r²SCAN run on argyrodite Ag8GeS6 finished: calculated Eg (direct) = 0.95 eV [lab value: band gap = 1.4 eV (single crystal)]
r²SCAN run on CoB [Cmcm] finished: imaginary dielectric function ε2 (interband only) at 0.5 eV = 28, imaginary dielectric function ε2 (interband only) at 0.75 eV = 24, imaginary dielectric function ε2 (interband only) at 1 eV = 20, imaginary dielectric function ε2 (interband only) at 1.25 eV = 22, imaginary dielectric function ε2 (interband only) at 1.5 eV = 24, imaginary dielectric function ε2 (interband only) at 2 eV = 25
r²SCAN run on Cs2LiFeH6 [P-3m1] finished: me* in the ab plane = 4.5 m_0, electron mass parallel to the c-axis = 8.9 m_0
r2SCAN+rVV10 run on Na2UI6 [R-3] finished: me* in the ab plane = 18 m_0
r2SCAN+U shifted to the HSE06 gap run on CsAgFeF6 [Pnma] finished: calculated blueshift of the absorption onset from the bandgap = 0.00 eV, direct-transition absorption onset at α = 10 × 10⁴ cm⁻¹ = 2.52 eV, coefficient of direct absorption for 589 nm light = 0.00 per μm, maximum theoretical PV efficiency for a 0.5-micrometer-thick absorber (direct absorption only) = 12.6 %
r2SCAN+U run on Ca2MnWO6 [R3] finished: V/N = 12.3 Å³/atom
r2SCAN+rVV10 run on Cs2SbI5 [I4mm] finished: valence-band hole effective mass within the ab plane = 1.1 m_0
HSE run on AgMg5O6 [C2/m] finished: calculated Eg (direct) = 2.17 eV
r²SCAN run on La5YIn6 [Immm] finished: ρλ along the worst axis = 39.3 ×10⁻¹⁶ Ω m²
r²SCAN run on Ti2Bi [I4/mmm] finished: mean Bader effective charge QB of Ti = 0.68 e, mean Bader effective charge QB of Bi = -1.37 e
r²SCAN run on MgRhAu2 [P4/mmm] finished: V/N = 16.1 Å³/atom
r2SCAN+rVV10 run on C3H6P2O3 [Pmn21] finished: E_f = -0.48 eV atom⁻¹